NaLi2MoO4 (P-42c) by LAK (remark: doubtful: it includes the strain energy of another functional's geometry) -> formation energy -2.22 eV/atom
ZnSnGeO5 (C2/c) by vdW-DF-cx (remark: doubtful: it includes the strain energy of another functional's geometry) -> formation energy -1.66 eV/atom
TiSe (P-6m2) by RPA@r²SCAN (remark: doubtful: it includes the strain energy of another functional's geometry) -> formation energy -1.27 eV/atom [lab value: TiSe (phase not stated): formation enthalpy = -222 kJ/mol (298.15 K, provisional value, uncertainty 42 kJ/mol, phase homogeneity range uncertain, calorimetry)]
Ca4Cu3Zn (Pmm2) by LDA (remark: doubtful: it includes the strain energy of another functional's geometry) -> formation energy -0.13 eV/atom
Hf5C4O (R-3m) by SevenNet-0 (machine-learned potential) -> formation energy -1.34 eV/atom
cubic Na3SbSe4 (I-43m) by SevenNet-l3i5+D3(BJ) (machine-learned potential) -> formation energy -0.76 eV/atom
Nb2Ni3Si4 (P-3m1) by HSE06 (remark: doubtful: it includes the strain energy of another functional's geometry) -> formation energy -0.29 eV/atom
Au2Pt7 (P-31m) by r2SCAN -> formation energy 0.04 eV/atom
C20H14MnO10 (P-1) by rVV10 -> formation energy -0.55 eV/atom
HgPbZn8Se6Te4 (C2) by r2SCAN -> formation energy -0.60 eV/atom
Sc2MnNi (P4/mmm) by BEEF-vdW -> formation energy -0.25 eV/atom
Rh6MnCuGa8 (I4/mmm) by N12 (remark: doubtful: it includes the strain energy of another functional's geometry) -> formation energy -0.65 eV/atom
Nb7Sn (I4/mmm) by PBEsol -> formation energy -0.05 eV/atom
Ta2ReS2Se4 (P3m1) by MS0 (remark: doubtful: it includes the strain energy of another functional's geometry) -> formation energy -0.54 eV/atom
Ce2CuRuSi2 (P-4m2) by PBEsol -> formation energy -0.53 eV/atom
Al3In2P2Sb3 (Cm) by PBEsol -> formation energy -0.19 eV/atom
Cu3AsS3Se (Cm) by MS-PBEl (remark: doubtful: it includes the strain energy of another functional's geometry) -> formation energy -0.10 eV/atom
ZnCu7 (Fm-3m) by RPA@r²SCAN (remark: doubtful: it includes the strain energy of another functional's geometry) -> formation energy -0.05 eV/atom
LaYAl2O6 (Pmma), Pmma ordered phase, 67% dissimilar pairs by LDA (remark: doubtful: it includes the strain energy of another functional's geometry) -> formation energy -3.66 eV/atom
Au2ZnGa3 (Pn-3m) by optB88-vdW (remark: doubtful: it includes the strain energy of another functional's geometry) -> formation energy -0.11 eV/atom
TaSiC2 (Pmm2) by PBEsol -> formation energy 0.43 eV/atom
InGa3P3Sb (P3m1) by BEEF-vdW -> formation energy -0.24 eV/atom
Si3C2Ge (C222) by AM05 (remark: doubtful: it includes the strain energy of another functional's geometry) -> formation energy 0.21 eV/atom
Sn2TeS6 (P-31m) by LDA (remark: doubtful: it includes the strain energy of another functional's geometry) -> formation energy -0.36 eV/atom